First-principles data

Within r²SCAN, a Ge3HfPd3Sc2(110) slab in Amm2 (5.5 Å thick film) is found to have a mean density of states in a window of roughly ±0.2 eV centred on E_F of 0.637 states/eV per atom.
Within PBEsol, Nb6CP2 in C2/m is found to have a mean density of states in a window of roughly ±0.2 eV centred on E_F of 0.455 states/eV per atom, a shear modulus (VRH average) of 110.9 GPa, a polycrystalline Young's modulus (Hill) of 285.7 GPa, a polycrystalline Poisson's ratio ν (Hill average) of 0.288, a longitudinal sound velocity v_l (polycrystalline) of 6.890 km/s and a transverse acoustic velocity v_T in polycrystalline form of 3.758 km/s.
Within r²SCAN, FeNi3Pt4 in I4/mmm is found to have a mean density of states in a window of roughly ±0.2 eV centred on E_F of 0.817 states/eV per atom, a spin polarization around the Fermi energy of -61.28 % and a maximum local spin moment of 3.450 Bohr magnetons.
Within r²SCAN, As4Sc5Se in Immm is found to have a mean density of states in a window of roughly ±0.2 eV centred on E_F of 0.206 states/eV per atom.
Within r²SCAN, the (100) surface of CsCo2P2 in I4/mmm (3.6 Å film) is found to have a mean density of states in a window of roughly ±0.2 eV centred on E_F of 1.059 states/eV per atom.
Within BEEF-vdW, Mo4Nb5 in P-3m1 is found to have a mean density of states in a window of roughly ±0.2 eV centred on E_F of 0.638 states/eV per atom.
Within HISS, a sheet of 2H-NbTe2 in P63/mmc (2 layers) is found to have a mean density of states in a window of roughly ±0.2 eV centred on E_F of 0.785 states/eV per atom.
A sheet of NbSn2S6 in P-31m (1 layer) was studied in LDA, where its mean density of states in a window of roughly ±0.2 eV centred on E_F equals 0.240 states/eV per atom.
an Al6Au3Co(11-20) slab in P3m1 (4.2 Å thick film) was studied in BEEF-vdW, where its mean density of states in a window of roughly ±0.2 eV centred on E_F equals 0.518 states/eV per atom.
The (110) surface of TiAgAl2 in P4mm (8.4 Å film) was studied in r²SCAN, where its mean density of states in a window of roughly ±0.2 eV centred on E_F equals 0.595 states/eV per atom.
Within r²SCAN, a Cu2RhTi(100) slab in I4/mmm (3.6 Å thick film) is found to have a mean density of states in a window of roughly ±0.2 eV centred on E_F of 0.795 states/eV per atom.
Within r²SCAN, the (0001) surface of VAu3 in P63/mmc (9.2 Å film) (remark: not the ground state) is found to have a mean density of states in a window of roughly ±0.2 eV centred on E_F of 0.706 states/eV per atom, a spin polarization around the Fermi energy of 47.48 % and a maximum local spin moment of 2.636 Bohr magnetons.
Within HSE06, an AlLa5Mg4(110) slab in P4/mmm (8.2 Å thick film) is found to have a mean density of states in a window of roughly ±0.2 eV centred on E_F of 0.666 states/eV per atom.
Within WC, Cu7Rh3 in C2/m is found to have a mean density of states in a window of roughly ±0.2 eV centred on E_F of 0.945 states/eV per atom.
Within vdW-DF3-opt2, a BBrCl4Sc4(010) slab in C2/m (7.1 Å thick film) is found to have a mean density of states in a window of roughly ±0.2 eV centred on E_F of 0.647 states/eV per atom.
Within HSE06, an orthorhombic perovskite CaIrO3(001) slab (7.9 Å thick film) is found to have a mean density of states in a window of roughly ±0.2 eV centred on E_F of 0.346 states/eV per atom.